Computed values

As1 Mo1 Ni1 O1 in Pmmn by r2SCAN → mean Bader basin volume (Mo) 12.0 Å³, mean Bader basin volume (Ni) 11.2 Å³, mean Bader basin volume (As) 16.1 Å³, mean Bader basin volume (O) 8.8 Å³
La8FePd2 in C2/m by r2SCAN → mean Bader basin volume (La) 34.5 Å³, mean Bader basin volume (Fe) 23.7 Å³, mean Bader basin volume (Pd) 30.5 Å³
Ga1 Ni1 Pt6 in P4/mmm by r2SCAN → mean Bader basin volume (Ni) 9.9 Å³, mean Bader basin volume (Pt) 16.2 Å³, mean Bader basin volume (Ga) 10.2 Å³
La5Ag in Cm by r2SCAN → mean Bader basin volume (La) 35.3 Å³, mean Bader basin volume (Ag) 33.2 Å³